Formula  Symmetry  Case  Method  Remark  Result
Ge2NBr  Pmn2_1, no. 31  -  rVV10  doubtful  mh* (harmonic average over directions) 0.474 m₀
Si3GeC2O4  C2, no. 5  -  PBE+D3(BJ)  doubtful  mh* (harmonic average over directions) 1.035 m₀
α-PtO2  P-3m1, no. 164  sheet, 2L  PBE+D3(BJ)  doubtful  mh* (harmonic average over directions) 2.220 m₀
ordered MoS1.5Te0.5  Cm, no. 8  sheet, 1L  r²SCAN+D3(BJ)  doubtful  mh* (harmonic average over directions) 1.239 m₀
Pb4SnSeTe4  R3m, no. 160  -  DFT-PBE  doubtful  mh* (harmonic average over directions) 0.111 m₀
HfSnSe2S2  Cm, no. 8  -  PBE+D3(BJ)  -  mh* (harmonic average over directions) 0.302 m₀; excess enthalpy over a mechanical mixture of P3m1 HfSnS4 and P3m1 HfSnSe4 3.338 meV/atom
ordered Ta1.5Nb0.5O5  Pm, no. 6  -  DFT-PBEsol  doubtful  mh* (harmonic average over directions) 5.186 m₀
B6PN5  P31m  -  DFT-PBE  -  mh* (harmonic average over directions) 0.659 m₀; excess enthalpy over a mechanical mixture of P63mc BN and P63mc BP 309.4 meV/atom